Computed values

formula, symmetry, case, functional, result
TiLuSi, P4/nmm, -, r2SCAN, largest atomic moment 0.65 μB; magnetisation 0.10 T; size of the spin polarisation at Fermi level 33 %; lead of parallel spins over the best other order 14 meV per magnetic atom
Fe2C7O7S2, Pnma, "neutral point defect Va_O, O-rich", r²SCAN+rVV10, formation energy 4.40 eV
CdAuPd2, P4/mmm, -, r2SCAN, shear modulus 41 GPa; Young's modulus 112 GPa
BeZnMgTe3, Cc, -, r²SCAN+rVV10, formation energy -0.65 eV per atom